First-principles data

crystal  space group  system  functional  computed least direct gap [eV]
Na3MgNbO5  P-1  no spin  r²SCAN  4.43
KCuS  Pnma  -  HSE06  3.00